crystal  space group  case  functional  maximum first-shell Ag–neighbour separation r_max [Å]  mean transverse strain ε_trans [%]
Au4AgSn3  Pmm2  under uniaxial strain of -2% in the [001] direction  DFT-r2SCAN  2.833  0.859
SrAgO2  C2/m  under uniaxial strain of +1.2% in the [001] direction  DFT-r2SCAN  2.093  -0.326